NpB12 (Fm-3m), (001) surface, 11.1 Å film; PBEsol+SOC (remark: doubtful); work function 5.12 eV